First-principles data

LDA gives Al₂BiSb (space group I4̄2d) (remark: without LO-TO splitting) a maximum zone-center phonon frequency (no LO-TO splitting) of 337 cm^-1.
HSE06 predicts that Co₂LaSi₂Zr (space group P3̄m1) (biaxially strained by -3% in the (0001) plane) (remark: without LO-TO splitting) has a maximum zone-center phonon frequency (no LO-TO splitting) of 363 cm^-1.
PBEsol gives RuTi₂Zn (space group P4/mmm) (ε_[001] = -1%, uniaxial) (remark: without LO-TO splitting) a maximum zone-center phonon frequency (no LO-TO splitting) of 311 cm^-1.
r2SCAN gives AgAuRb₂Te₂ (space group C2/m) (at the lattice parameters of Rb₂AuAgSe₂) (remark: without LO-TO splitting) a maximum zone-center phonon frequency (no LO-TO splitting) of 234 cm^-1.
PBEsol gives AsBi₂Cs₄PSr₄ (space group I4mm) (remark: without LO-TO splitting) a maximum zone-center phonon frequency (no LO-TO splitting) of 186 cm^-1.
HSE06 predicts that Fe₂GaNi (space group F4̄3m) (remark: doubtful: the run may have ended in a false, metastable or unconverged electronic or spin state; without LO-TO splitting) has a maximum zone-center phonon frequency (no LO-TO splitting) of 275 cm^-1.
optB88-vdW gives I₆Na₂Te (space group P3̄1m) (remark: without LO-TO splitting) a maximum zone-center phonon frequency (no LO-TO splitting) of 181 cm^-1.
PBEsol gives MgMn₃STe₃ (space group Amm2) (remark: not the ground state; without LO-TO splitting) a maximum zone-center phonon frequency (no LO-TO splitting) of 273 cm^-1.